Formula  Space group  System  Functional  Remark  Result
amorphous HfO$_2$ with 6.7 OH/nm²  -  inhibitor layer of phenylphosphonic acid (bound by PhPO3H2 + OH* → PC6H5O3* + H* + H2O), in-plane cell area 1.19 nm²  r2SCAN+rVV10  this method missed its lab check on layers' densities and losses; one patch of a glass that a learned potential made; the first product reacted further  reaction energy per added molecule (from 0 to 0.8 per nm²) -1.97 eV; reaction energy per added molecule (from 0.8 to 1.7 per nm²) -1.89 eV; reaction energy per added molecule (from 1.7 to 2.5 per nm²) -2.17 eV; reaction energy per added molecule (from 2.5 to 3.3 per nm²) -1.02 eV; reaction energy per added molecule (from 3.3 to 4.2 per nm²) 0.01 eV
gaseous CFClI2  -  name: chlorofluorodiiodomethane  binary-encounter-Bethe (BEB) theory on Hartree-Fock orbitals with an ωB97M-V threshold  not checked against measurements  total electron-impact ionization cross section at 10 eV 0.0982 Å²; total electron-impact ionization cross section at 12 eV 1.05 Å²; total electron-impact ionization cross section at 15 eV 3.37 Å²; total electron-impact ionization cross section at 20 eV 6.91 Å²; total electron-impact ionization cross section at 30 eV 11.4 Å²; total electron-impact ionization cross section at 50 eV 14.6 Å²
Ge  Fd-3m  under a constant hydrostatic pressure of 4 GPa, in tension along [100], other stresses relaxed, stress and strain counted from the hydrostatic state  r²SCAN  -  volume change (at 1% tensile strain) 0.4 %; volume change (at 2.5% tensile strain) 1.1 %; volume change (at 5% tensile strain) 2.3 %; volume change (at 7.5% tensile strain) 3.5 %; volume change (at 10% tensile strain) 4.9 %; volume change (at 12.5% tensile strain) 6.2 %
a-InGaZnO$_4$  -  Ga atom (neighbours O at 1.88, 1.90, 1.96 and 2.00 Å; H at 1.68 Å; nearest metal In at 2.95 Å; 1.68 Å from the defect) at an O vacancy holding two H (charge +2; as one H on metal and a hydroxyl; the missing O was bonded to 2 In, 1 Ga and 1 Zn; nearest metals Ga at 2.0 Å, In at 2.2 Å, Zn at 2.5 Å, In at 2.5 Å and Zn at 3.2 Å)  r²SCAN  such values missed their lab check; a learned potential made the glass  quadrupole coupling C_Q of ⁷¹Ga -8.9 MHz; field-gradient asymmetry η 0.68
polar orthorhombic (Pca21) Hf0.5Zr0.5O2 with La on 6.25% of the cation sites and compensating vacancies on 1.56% of the O sites  -  (001) film at +1% biaxial strain, one quasi-random Hf15Zr15La2O63 cell, uniform polarization reversal with oxygen crossing the cation planes, through Pbcm  r2SCAN+rVV10  not checked against measurements  switching barrier 142.0 meV per formula unit; energy of the reversed state relative to the start, with the dopants left in place 6.3 meV per formula unit; spontaneous polarization (half the charge switched along c) 66.8 μC/cm²
neutral complex [Mg(C$_2$O$_4$)(H$_2$O)$_4$] in water  -  octahedral, singlet, ligand bound by 2 carboxyl O; ligand, in any protonation state: oxalate  B3LYP-D4/C-PCM with no outer waters  -  shortest bond length from Mg to the ligand's carboxyl O 2.044 Å; longest bond length from Mg to the ligand's carboxyl O 2.054 Å; shortest bond length from Mg to water 2.085 Å; longest bond length from Mg to water 2.111 Å
amorphous In-Ga-Zn oxide (In:Ga:Zn = 2:1:1)  -  O atom (bonded to 3 In and 1 Zn; 2.81 Å from the defect) at an O vacancy holding two H (charge +2; as one H on metal and a hydroxyl; the missing O was bonded to 2 In and 2 Zn; nearest metals Zn at 1.9 Å, In at 2.2 Å, In at 2.2 Å, Zn at 2.6 Å and Zn at 3.5 Å)  r²SCAN  not checked against measurements; a learned potential made the glass; without the cell's charged background, about 0.2 eV higher per unit of positive charge; with the core hole its sign may differ  initial-state O 1s binding-energy shift (relative to its element's mean in the defect-free film) 0.32 eV; initial-state O 1s binding-energy shift (relative to the same atom without the defect) 0.22 eV
amorphous SiO$_2$ with 4.1 OH/nm²  -  reaction O-H* + Ru(acac)3 → O-Ru(acac)2* + Hacac (Ru(acac)3 = tris(acetylacetonato)ruthenium) at a full inhibitor layer of (dimethylamino)trimethylsilane (bound by SiMe3(NMe2) + H* → SiC3H9* + C2H7N; 2.8 per nm²), in-plane cell area 1.45 nm²  optB88-vdW//r2SCAN+rVV10  not checked against measurements; crowded by its periodic images; from a constrained structure, not a true saddle; one patch of a glass that a learned potential made; the slab has a lower form  activation barrier (from the adsorbed state) 3.84 eV
Ta$_2$O$_5$ (amorphous)  -  reaction Ta-O + H2O → Ta-OH + H-O of one molecule with one Ta-O bond, IS, molecule beside a single 1.85 Å bond chosen for low E$_{TS}$, 5 O around the attacked Ta and 2 Ta around the leaving O, whose other bond lies at 134° to this one  r2SCAN+rVV10  a learned potential made the glass; other bonds change too  Bader charge of the attacked Ta 2.93 e; Bader charge of the leaving O -1.17 e; Bader charge of the molecule's O -1.34 e; Bader charge of the transferred H 0.67 e
the gas-phase abstraction Ni(acac)2 + H → Ni(CH3C(O)CHC(CH2)O)(acac) + H2  -  acac: acetylacetonate  transition-state theory with Eckart tunneling on r2SCAN-D4//ωB97X-D3(BJ)  not checked against measurements; a ground state's spin is unsure  log10 of the rate constant in cm³ molecule⁻¹ s⁻¹ (100 °C, high-pressure limit) -11.1; log10 of the rate constant in cm³ molecule⁻¹ s⁻¹ (200 °C, high-pressure limit) -11.0; log10 of the rate constant in cm³ molecule⁻¹ s⁻¹ (300 °C, high-pressure limit) -10.9; log10 of the rate constant in cm³ molecule⁻¹ s⁻¹ (400 °C, high-pressure limit) -10.9
amorphous Ga2O3  -  Ga atom (neighbours O at 1.84, 1.91, 1.97 and 2.01 Å; H at 1.71 Å; nearest metal Ga at 2.85 Å; 1.71 Å from the defect) at an O vacancy holding two H (charge +2; as one H on metal and a hydroxyl; the missing O was bonded to 3 Ga; nearest metals Ga at 1.8 Å, Ga at 1.9 Å, Ga at 2.4 Å, Ga at 3.1 Å and Ga at 3.5 Å)  r²SCAN  not checked against measurements; a learned potential made the glass; without the cell's charged background, about 0.2 eV higher per unit of positive charge; with the core hole its sign may differ  initial-state Ga 1s binding-energy shift (relative to its element's mean in the defect-free film) 0.69 eV; initial-state Ga 1s binding-energy shift (relative to the same atom without the defect) 0.62 eV
the gas-phase dissociative electron attachment e⁻ + GeH(OMe) → GeH⁻ + OCH3  -  -  PBE0-D3(BJ)//ωB97X-D3(BJ)  not checked against measurements  thermochemical threshold energy at 0 K 2.39 eV
Si–Si bond-breaking reaction of NH$_4$⁺/F⁻ with Si(OH)$_3$-SiH$_3$, a cluster model for silicon, in water  -  3 more waters included explicitly, 1 mol dm⁻³ etchant with its components already associated, proceeds associatively  ωB97M-V/C-PCM//B3LYP-D4  this method missed its lab check  Gibbs energy of the product complex relative to the separated reactants (25 °C) -92.4 kJ/mol
gas-phase dissociative electron attachment e⁻ + Ru(CO)4(NMe3) → Ru(CO)3(NMe3)⁻ + CO  -  -  ωB97M-V//ωB97X-D3(BJ)  not checked against measurements  thermochemical threshold energy at 0 K 0.56 eV
amorphous 1:1:2 indium-gallium-zinc oxide  -  O atom (bonded to 2 In and 1 Zn at 1.85 to 2.13 Å), no defects, quench #2  LAK on r2SCAN geometries  such values missed their lab check; a learned potential made the glass  quadrupole coupling C_Q of ¹⁷O 5.38 MHz
Si-doped wurtzite AlN with Si on 12.5% of cation sites and charge-compensating vacancies on 4.17% of cation sites  -  σ = 0, monodomain, single SQS configuration, Al$_{40}$Si$_6$N$_{48}$  r2SCAN+rVV10  not checked against measurements  piezoelectric constant e33 1.50 C/m²; piezoelectric constant e31 -0.54 C/m²; piezoelectric constant e15 -0.31 C/m²; piezoelectric constant e31,f of a clamped film -0.96 C/m²
formation of Cu(acac)* and O* from CuO(acac)* on the Cu(111) facet  -  acac: acetylacetonate  RPBE//rev-vdW-DF2  this method puts whole depositions too far uphill  reaction energy (each species adsorbed separately) -0.30 eV
all-amorphous Al$_2$O$_3$-on-InGaZnO$_4$ stack  -  In atom (bonded to 6 O at 2.05 to 2.38 Å; 3.5 Å into the amorphous InGaZnO4 from the interface) in a stack  r2SCAN ΔSCF on HSE06 geometries  atoms' shifts narrowly missed their lab check; one small model of the interface  core-level In 3d binding-energy shift (relative to the mean line inside the amorphous InGaZnO4) -0.08 eV
the reaction Ti(NH2)F4* → Ti(NH2)F3* + F* on N/Ti-terminated TiN(100)  -  -  r2SCAN+rVV10//rev-vdW-DF2  the same calculation in rev-vdW-DF2 missed its lab check  activation barrier from the adsorbed reactant 1.47 eV
tungsten mononitride  Pm$\bar{3}$m  Ti in solid solution, chemical-potential range limited by precipitation of the pure elements or by vacancies forming spontaneously, without other compounds as competing phases  PBEsol on r2SCAN geometries  not checked against measurements; this route is in doubt  equilibrium activation energy of diffusion as an interstitial, from its most stable site (W-rich) 6.40 eV; equilibrium activation energy of diffusion as an interstitial, from its most stable site (N-rich) 6.40 eV
reaction H2* + Cl* → HCl* + H* on Al-terminated θ-CuAl2(001) precovered with 9.6 Cl per nm²  -  slab cell with a surface area of 1.46 nm²  r2SCAN+rVV10//rev-vdW-DF2  the same calculation in rev-vdW-DF2 missed its lab check on clean surfaces' barriers; the surface itself rearranges; an adsorbed state may be short-lived; the layer has a lower arrangement that the search missed; the barrier may be too high, as the path starts above the reactants' lowest state; may include a further rebuilding of the surface  activation barrier from the separately adsorbed reactants 1.38 eV
Co_4/(2×2)-O/Ru(0001) (θ_O = 0.25 ML, O at hcp sites)  -  most stable configuration found, no reaction with the surface  r2SCAN+rVV10  this method missed its lab check; a larger cell may hold a lower, longer shape; rests on an intact structure that is metastable against reacting with the surface; the program warned about an electronic state; the slab's magnetism may be an artefact  energy to detach one atom as an isolated adatom 0.55 eV
the aqueous cleavage of the Si-H bond of SiH(SiH3)2-H (a cluster model of silicon) by two HF  -  3 further explicit waters, etchant at 1 mol/L, its parts already together, associative path  LC-ωPBE-D3(BJ)/SMD//B3LYP-D4  this method missed its lab check; in ωB97M-V/SMD it lies below a neighboring minimum, so is no barrier from that side  Gibbs energy of the second transition state relative to the separated reactants (Si-H breaks and H transfer, 25 °C) 94.0 kJ/mol
interstitial H near the interface of HfO2 on In-terminated InP(001)  -  0.1 Å into the amorphous HfO2 from interface 2, the lower cation-terminated (001) face of InP against HfO2, bonded to 1 O at charge +1, bonded to 1 O at charge -1  HSE06  one site in one model; the H stays a proton, with its electrons on the stack's own atoms  net spin moment (charge state 0) 1 μB; length of the H atom's shortest bond, to O (charge state 0) 0.967 Å; intrinsic atomic orbital (IAO) charge of the H atom (charge state 0) 0.38 e; largest Hirshfeld spin of one atom, on In (charge state 0) 0.26 μB
hydroxylated ($\bar{1}$11) surface of monoclinic ZrO$_2$ with 4.5 bridging OH groups per nm²  -  band of the bend of OH bonded to two Zr (the higher in wavenumber of 2 such; 5 modes per cell) at the reacting site before the step O-H* + HfCl4 → O-HfCl3* + HCl, 1.3 nm² per periodic cell  r2SCAN+rVV10  such values missed their lab check in r2SCAN+rVV10  harmonic wavenumber of the band's lowest mode 763 cm-1; harmonic wavenumber of the band's highest mode 784 cm-1
gallium(III) nitride  -  Au atom occupying a Ga lattice site (AuGa), N↑ − N↓ equivalent to 3 μB at q = +1 and 2 μB at q = 0  HSE06  such barriers missed their lab check, and real ones can be far lower  Marcus capture barrier (electron capture at charge +1) 2.17 eV; classical capture barrier from the configuration-coordinate curves (hole capture at charge 0) 0.08 eV; Marcus capture barrier (hole capture at charge 0) 0.09 eV
Rh$_3$Se$_8$  R$\bar{3}$  r2SCAN-relaxed structure  r2SCAN+SOC + Boltzmann transport with a constant mean free path  not checked against measurements  transverse orbital magnetoresistance Δρ/ρ (averaged over three axes, with field times mean free path at 100 T nm) 0.62 %; transverse orbital magnetoresistance Δρ/ρ (averaged over three axes, with field times mean free path at 1000 T nm) 31 %; longitudinal orbital magnetoresistance Δρ/ρ (averaged over three axes, with field times mean free path at 100 T nm) 0.42 %; longitudinal orbital magnetoresistance Δρ/ρ (averaged over three axes, with field times mean free path at 1000 T nm) 12 %
tantalum monocarbide  Fm$\bar{3}$m  nitrogen trapped by the carbon vacancy  r²SCAN  not checked against measurements  log10 of the vacancies per host atom needed to trap half of the N (100 °C) -71.1; log10 of the vacancies per host atom needed to trap half of the N (400 °C) -39.4; log10 of the vacancies per host atom needed to trap half of the N (800 °C) -24.7
thermal ALD of RhSi on silicon-terminated RhSi(011) (MnP structure type, b < a < c) with RhCl₃ as the precursor followed by the co-reactants SiH₄ and then H₂  -  doses: 10 Pa for 2 s then 100 Pa for 10 s then 100 Pa for 10 s, with 5 s purges  a mean-field microkinetic model on optB88-vdW//rev-vdW-DF2 (worse than guessing on published processes)  this model missed its lab check; growth from the precursor alone may be false; some by-products' volatility is assumed; saturation is unsure, as dense layers rebuild the surface; a dose's limit may be the assumed depth at some temperatures  lowest temperature of the ALD window (scanned from 50 to 400 °C) 100 °C; highest temperature of the ALD window (scanned from 50 to 400 °C) 175 °C
elementary step TaBr$_5$* + SiI$_3$* → TaBr$_4$* + SiBrI$_3$* on Si-terminated TaSi$_2$(10$\bar{1}$2)  -  -  harmonic transition-state theory on r2SCAN+rVV10//rev-vdW-DF2  the same calculation in rev-vdW-DF2 missed its lab check on barriers; the barrier may be far too high, as the path may not begin at the reactant's lowest pose; only an estimate, as no saddle converged  log10 of the forward rate constant in s⁻¹ (200 °C, per site at unit coverages) 1.6; log10 of the forward rate constant in s⁻¹ (300 °C, per site at unit coverages) 3.6; log10 of the forward rate constant in s⁻¹ (400 °C, per site at unit coverages) 5.0; log10 of the backward rate constant in s⁻¹ (300 °C, per site at unit coverages) 8.3
Mo(110) surface with a 1/2 ML (2×1) oxygen overlayer in threefold sites  -  B atom (in BH3; bonded to 3 H, and to O and Mo of the surface) of reacted B2H6 (split into B2H5 (on Mo and O) and H (on Mo)), at a coverage of 0.89/nm²  PBEsol ΔSCF on r2SCAN+rVV10 geometries  not checked against measurements; other products may be lower  core-level B 1s binding-energy shift (relative to B bonded to 4 H and B in gaseous B2H6, after adding the adsorbate-free surface's work function) -1.80 eV
ZnO  P63mc  cleavage on the (10-10) plane, wurtzite structure, cut between atomic planes 1.87 Å apart, with Zn and O outermost on both sides  PBEsol on rescaled r2SCAN geometries  not checked against measurements  relaxed work of separation (both faces together, in the 1×1 cell) 1.988 J/m²; rigid work of separation (both faces together, unrelaxed) 2.72 J/m²; peak traction (in rigid separation, estimated at r2SCAN's peak opening) 22.8 GPa